Computed values

With one-shot HSE06 on r2SCAN+rVV10 orbitals and geometries, we obtain for a free-standing (101) film of 5 cation layers cut from tetragonal (P42/nmc) ZrO2 (indexed on a 3.6 × 3.6 × 5.2 Å cell, with 1 H2O taken up on each face per 45 Å² cell) (remark: not checked against measurements) an E$_{form}$ from bulk monoclinic P21/c and free molecular H$_{2}$O at 0 K of 272.1 meV per cation and a parent-crystal ΔE vs. bulk monoclinic (P21/c) of 96.6 meV per cation.
With LDA on r2SCAN+rVV10 geometries, we obtain for a freestanding (010)-oriented monoclinic HfO$_{2}$ (P21/c) thin film with a thickness of 6 cation layers (2 H$_{2}$O adsorbed on each surface per 26 Å² cell) (remark: not checked against measurements) an E$_{form}$ from bulk monoclinic P21/c and free molecular H$_{2}$O at 0 K of -153.1 meV per cation.
Calculations on a freestanding (011)-oriented monoclinic Hf$_{0.5}$Zr$_{0.5}$O$_{2}$ (P21/c) thin film with a thickness of 8 cation layers (Hf and Zr on alternating planes, each surface covered with 5 H$_{2}$O per 38 Å² cell) with PBEsol on r2SCAN+rVV10 geometries (remark: not checked against measurements) yield an E$_{form}$ from bulk monoclinic P21/c and free molecular H$_{2}$O at 0 K of -263.0 meV per cation.